Calculated properties

trigonal silver fulminate (AgNCO) in R-3, no. 148 was studied in r²SCAN, where its lowest Γ-point phonon frequency excluding acoustic modes (imaginary reported as negative) equals 19.56 cm-1, its mean clamped-ion dielectric constant equals 3.527, its n_avg (long-wavelength limit, mean over directions) equals 1.878 and its optical birefringence (extraordinary minus ordinary) equals 0.359.
Within HSEsol, ZnCdMgSe3 in R3m, no. 160 is found to have a lowest Γ-point phonon frequency excluding acoustic modes (imaginary reported as negative) of 36.77 cm-1.
RhTa in Pmma, no. 51 (using the MoRh cell parameters) was studied in r²SCAN (remark: doubtful: differences from other cells or methods may come from unequal k-meshes, smearings or other settings), where its lowest Γ-point phonon frequency excluding acoustic modes (imaginary reported as negative) equals 29.51 cm-1.
Fe2IrZn in P4/mmm was studied in r²SCAN, where its lowest Γ-point phonon frequency excluding acoustic modes (imaginary reported as negative) equals 131.9 cm-1.
Within PBEsol, GaCuK2F6 in C2/m, no. 12 is found to have a lowest Γ-point phonon frequency excluding acoustic modes (imaginary reported as negative) of -37.26 cm-1, a mean clamped-ion dielectric constant of 2.085 and a n_avg (long-wavelength limit, mean over directions) of 1.444.
Al4InAsSb4 in R3m, no. 160 (+0.75% uniaxial strain parallel to [11-20]) was studied in r²SCAN, where its lowest Γ-point phonon frequency excluding acoustic modes (imaginary reported as negative) equals 32.17 cm-1.
Within PET-OMat-S (machine-learned potential), Pb5CuY in P4/mmm, no. 123 is found to have a lowest Γ-point phonon frequency excluding acoustic modes (imaginary reported as negative) of 34.07 cm-1.
Within PBEsol, LiPbP in P4/nmm is found to have a lowest Γ-point phonon frequency excluding acoustic modes (imaginary reported as negative) of 50.58 cm-1, an orientation-averaged phonon thermal conductivity at 300 K of 1.519 W/m-K, a κ_ph ∥ c at 300 K of 1.505 W/m-K and a direction-averaged lattice contribution to the thermal conductivity at 300 K with every element isotopically pure of 1.524 W/m-K.
Within PBEsol, BaFeO3 in Pm-3m (-1.5% biaxial strain in the (001) plane) is found to have a lowest Γ-point phonon frequency excluding acoustic modes (imaginary reported as negative) of 154.8 cm-1.
IrPt2 in Immm was studied in HSE06, where its lowest Γ-point phonon frequency excluding acoustic modes (imaginary reported as negative) equals 108.9 cm-1.
InB3Sb4 in Cm was studied in PET-OMat-S (machine-learned potential), where its lowest Γ-point phonon frequency excluding acoustic modes (imaginary reported as negative) equals 35.04 cm-1.
Within MACE-MPA-0 (machine-learned potential), Hf3TiPd2 in P4mm (-0.8% biaxial strain in the (001) plane) is found to have a lowest Γ-point phonon frequency excluding acoustic modes (imaginary reported as negative) of 60.28 cm-1.
Within PBEsol, Cd3ZnTe4 in P-4m2 is found to have a lowest Γ-point phonon frequency excluding acoustic modes (imaginary reported as negative) of 34.53 cm-1, an orientation-averaged phonon thermal conductivity at 300 K of 4.678 W/m-K, an in-plane (⊥ c) lattice thermal conductivity at 300 K of 4.905 W/m-K, a κ_ph ∥ c at 300 K of 4.223 W/m-K and a direction-averaged lattice contribution to the thermal conductivity at 300 K with every element isotopically pure of 4.766 W/m-K.
Al3WHf2 in R-3m, no. 166 (-1.5% uniaxial strain parallel to [0001]) was studied in PBEsol, where its lowest Γ-point phonon frequency excluding acoustic modes (imaginary reported as negative) equals 96.66 cm-1.
Zn3Rh2La in P6/mmm, no. 191 was studied in PET-MAD-S 1.6 (machine-learned potential), where its lowest Γ-point phonon frequency excluding acoustic modes (imaginary reported as negative) equals 86.58 cm-1.
Within PBEsol, Mg2CdHg4S7 in R3m (+0.5% biaxial strain in the (0001) plane) is found to have a lowest Γ-point phonon frequency excluding acoustic modes (imaginary reported as negative) of 17.08 cm-1.
Pt3Al in Pm-3m, no. 221 was studied in HISS, where its lowest Γ-point phonon frequency excluding acoustic modes (imaginary reported as negative) equals 113.7 cm-1.
Within r²SCAN, Sc2InN3 in P-3m1 (at 4 GPa) is found to have a lowest Γ-point phonon frequency excluding acoustic modes (imaginary reported as negative) of 130.7 cm-1, an orientation-averaged phonon thermal conductivity at 300 K of 16.77 W/m-K, an in-plane (⊥ c) lattice thermal conductivity at 300 K of 18.60 W/m-K, a κ_ph ∥ c at 300 K of 13.13 W/m-K and a direction-averaged lattice contribution to the thermal conductivity at 300 K with every element isotopically pure of 16.80 W/m-K.
Within r²SCAN, orthorhombic Cu2GeSe3 (under biaxial strain of -1% in the (010) plane) is found to have a lowest Γ-point phonon frequency excluding acoustic modes (imaginary reported as negative) of 51.11 cm-1.
Within HSE06, Ti2VSi3 in Amm2 (+1.6% biaxial strain in the (100) plane) is found to have a lowest Γ-point phonon frequency excluding acoustic modes (imaginary reported as negative) of 161.7 cm-1.
Within PBEsol, Al5InAs3Sb3 in P3m1, no. 156 (-1.5% (11-20) biaxial strain, out-of-plane dimension fixed) is found to have a lowest Γ-point phonon frequency excluding acoustic modes (imaginary reported as negative) of 30.91 cm-1.
Cu2CoSiSe2Te2 in C2 was studied in PET-OMat-S (machine-learned potential) (remark: not the ground state), where its lowest Γ-point phonon frequency excluding acoustic modes (imaginary reported as negative) equals 57.24 cm-1.
Zn2AuLaGe in Imm2, no. 44 was studied in PET-OMat-S (machine-learned potential), where its lowest Γ-point phonon frequency excluding acoustic modes (imaginary reported as negative) equals 43.10 cm-1.
Within PET-OMat-S+D3(BJ) (machine-learned potential), CH4 in I-43m, no. 217 (at p = 1.5 GPa) is found to have a lowest Γ-point phonon frequency excluding acoustic modes (imaginary reported as negative) of 226.4 cm-1.